Calculated properties

Compound; Symmetry; Functional; Result; measured
CoNi7Ge8; P-1; r2SCAN meta-GGA; "mass density 8.25 g/cm³; energy relative to competing phases -2 meV/atom; cohesive energy Ec 4.52 eV per atom; density of states at the Fermi energy 0.28 per eV per atom"; -
Bi4Ge3O12; I-43d; r2SCAN meta-GGA; "mass density 7.06 g/cm³; energy relative to competing phases -25 meV/atom; cohesive energy Ec 4.49 eV per atom"; density = 7.13 g/cm³ (cubic)